When an In atom (bonded to 6 O; 2.25 Å from the defect) at an O vacancy (charge 0; the missing O was bonded to 1 In, 1 Ga and 2 Zn; nearest metals Ga at 1.5 Å, Zn at 1.8 Å, In at 2.3 Å, Zn at 2.6 Å and Ga at 3.4 Å) in amorphous InGaZnO4 quenched at 270 K/ps is calculated with r2SCAN (remark: not checked against measurements; a learned potential made the glass; the structure isn't a minimum in HSE06; includes a lasting rearrangement of the glass; with the core hole its sign may differ), the initial-state indium 1s core-electron binding energy minus its mean value in the film without defects is 0.15 eV and the initial-state In 1s core-level binding energy shift relative to the same atom in the defect-free structure is 0.21 eV.